Calculated properties

* ScHfB$_4$ (Pmmm): PET-OMAD-S (machine-learned potential) Hill shear modulus 200.2 GPa, Young's modulus (Voigt–Reuss–Hill average) 452.6 GPa, ω$_{max}$(Γ) of the simulation cell 781.9 cm⁻¹, HfB$_2$–ScB$_2$ mixing energy (P6/mmm endmembers as reference) -25.91 meV atom⁻¹, ν$_{VRH}$ 0.130, polycrystalline longitudinal sound velocity 7.895 km/s